First-principles data

formula  space group  system  method  remark  result
triclinic Ca5(AsO4)3F apatite  -  hole-type charge carriers  HSE06 + SOC  The holes are so heavy that they may hop rather than move in bands, which the calculation assumes  maximum PF/τ at 300 K 4.1 ×10¹⁰ W/(m K² s); maximum PF/τ at 600 K 5.4 ×10¹⁰ W/(m K² s); maximum PF/τ at 900 K 5.4 ×10¹⁰ W/(m K² s)
Ni3Se2(10-11) [R32] deposited on TaP(001) [I41md]  -  -  r2SCAN+rVV10  the work of separation and contact potential missed their lab checks  work of separation per unit area 1.45 J m⁻²; contact potential 0.18 eV
BaLa2F8  C2/m  -  r²SCAN  -  electron Fröhlich parameter αe 41.7
Ba5Sb2O2  P4/mmm  -  HSE06 + SOC  -  σ/τ at zero doping and T = 300 K 1.5e-06 ×10¹⁸ per Ω m s
RbNbO3  P4mm  F on O's site, site 2c at 0.5 0 0.6, in the growth that favours it most  r2SCAN with HSE06 band edges  further charges may be stable  formation energy for EF in the middle of the band gap -0.42 eV
gamma-TeO2  -  vacant Te site, in the growth limit that most favours this defect  r2SCAN with HSE06 band edges  -  formation energy at the VBM for charge state +2 3.53 eV
La5AuGe2  I4/mcm  -  r²SCAN  -  electric field gradient (EFG) Vzz at gold nuclei 33.7 ×10²¹ V/m²; Au-site field-gradient asymmetry parameter 0.00; magnitude of CQ(Au) 446 MHz; highest ν_NQR(Au) 223 MHz
tetragonal ordered FeGa0.5Al0.5  P4/mmm  -  r²SCAN  -  Fe 3d contribution to N(EF) in states per eV per Fe atom 0.31; Ga 4s contribution to N(EF) in states per eV per Ga atom 0.006; Ga 4p contribution to N(EF) in states per eV per Ga atom 0.067; Al 3p contribution to N(EF) in states per eV per Al atom 0.055
hexagonal Zr2PdPtGa2  P-6m2  -  r²SCAN  -  electric field gradient (EFG) Vzz at platinum nuclei 28.3 ×10²¹ V/m²; Pt-site field-gradient asymmetry parameter 0.00
monoclinic Ni5Cu6  C2/m  -  r2SCAN + SOC  -  anisotropy constant K 0.076 MJ/m³; magnetocrystalline anisotropy (MCA) 0.011 meV per magnetic atom
Cr2NiRh6  C2/m  -  r2SCAN + SOC  -  μ_orb of Cr (spins ∥ [−0.87 0 1]) 0.008 μB; μ_orb of Ni (spins ∥ [−0.87 0 1]) 0.067 μB; Cr orbital moment for magnetization along [101] 0.014 μB; Ni orbital moment for magnetization along [101] 0.059 μB
orthorhombic SrIrGaAl3  Pmma  -  r²SCAN  -  electric field gradient (EFG) Vzz at iridium nuclei 8.40 ×10²¹ V/m²; Ir-site field-gradient asymmetry parameter 0.50